| crystal | space group | system | theory | remark | result | experiment |
|---|---|---|---|---|---|---|
| Ba2ZnMoO6 | Fm-3m | - | an independent-particle absorption spectrum (r2SCAN, shifted to HSE06's gap) | - | double refraction for 589 nm light 0.000; refractive index n (λ = 589 nm) 2.34; computed absorption onset offset E_onset − Eg 0.24 eV | - |
| BiCd2O2(AsO4) | Cmc21 | - | DFT (r2SCAN) | - | total (electronic + ionic) dielectric constant 14.9 | - |
| Na2HfF6 | P2_1/c | - | r2SCAN, of the electrons alone, at long wavelengths | - | refractive index n 1.449; refractive index anisotropy (Δn) 0.036 | - |
| CsLiCdS2 | P3m1 | - | DFT (r2SCAN) | - | net magnetic moment μ 0.00 μB/atom | - |
| KAsP2O8 | P-3 | temperature: 300 | Boltzmann equation in PET-MAD (on a structure that the potential relaxed and DFT didn't) | - | cutoff MFP giving half of the total lattice thermal conductivity at room temperature by the BTE with a machine-learned force field 11.3 nm | - |
| Ca3In2P4 | Pnnm | - | DFT (r2SCAN) | without LO-TO splitting | highest-frequency Γ mode without LO–TO splitting 336 cm⁻¹ | - |
| Sn(NH3)2Br2 | Fmm2 | - | hybrid DFT (HSE06) | - | computed energy gap 3.23 eV | - |
| KSn2Se4 | Cm | - | a fit to the RPA's screening (on r2SCAN's bands) | - | screening parameter μ 1.13 Å⁻¹ | - |
| ThOs(CN)6 | P312 | - | r2SCAN+rVV10 | without LO-TO splitting | highest-frequency Γ mode without LO–TO splitting 2184 cm⁻¹ | - |
| K2Na(BF4)3 | P2_13 | - | r2SCAN+rVV10 | - | average volume per atom 14.8 A^3/atom | - |
| CsBaScBr6 | P2_1 | - | r2SCAN+rVV10 | - | dn_avg/dP 70.37 10⁻³ per GPa; maximum stress-optic coefficient 18.76 per TPa; maximum acousto-optical figure of merit n⁶p²/(ρv³) for longitudinal sound waves 102 10⁻¹⁵ s³/kg; highest value of the Brillouin figure n⁷p²/(ρv) 618.8 10⁻⁹ m² s/kg | - |
| PtBe | Pm-3m | - | r2SCAN+rVV10, from the Fermi surface | - | directionally averaged Drude plasma energy 6.87 eV | - |
| PtCuBe2 | Fm-3m | - | DFT (PBEsol) | - | average volume per atom 10.4 A^3/atom | - |
| LaBeN2 | I-42d | - | DFT (r2SCAN) | - | formation energy from the elements -0.73 eV atom⁻¹ | - |
| PbBi2Se4 | R3m | - | r2SCAN with spin-orbit coupling | - | r2SCAN+SOC band gap 0.11 eV; non-trivial energy gap calculated with r2SCAN 0.11 eV | - |
| TaPtTe5 | Cmcm | - | r2SCAN+rVV10, from the Fermi surface | - | directionally averaged Drude plasma energy 3.06 eV | - |
| Ca5Ga2N4 | Cmce | - | r2SCAN, from the optical spectrum | - | intraband plasma energy ħω_p 2.13 eV | - |
| Li2Sb | F-43m | - | r2SCAN, for the best-conducting or the mean polarisation | - | lowest plasmon excitation energy (polarization-averaged or polarized along the best-conducting direction) 2.55 eV | - |
| α-GeTe | - | no spin | r2SCAN+rVV10 | - | D_calc 6.12 g/cm3; E_coh 3.33 eV atom⁻¹ | GeTe (R3m): cohesive energy = 589 kJ/mol (heats of formation); GeTe (rhombohedral, R3m): density = 6.19 g/cm³ |
| La2TeI2 | R-3m | - | DFT (PBEsol) | - | resistivity ρ at 300 K 72.4 μΩ cm | - |
| LiSbSe2 | P-3m1 | - | r2SCAN+D4 | - | net magnetic moment μ 0.00 μB/atom | - |
| chalcopyrite AgGaTe2 | - | start: r²SCAN | GW (G₀W₀@r2SCAN) | - | computed energy gap 1.41 eV | band gap = 1.35 eV (chalcopyrite) |
| HgI2 | Pna21 | - | r2SCAN+D4 with independent particles and r2SCAN+D4's gap | - | high-frequency dielectric constant ε∞ in the independent-particle approximation 5.66; polarization-dependent absorption edge shift 0.05 eV | - |
| Na3LiTi2O6 | P1 | - | HSE06, of the electrons alone, at long wavelengths | - | refractive index anisotropy (Δn) 0.222; refractive index n 1.724 | - |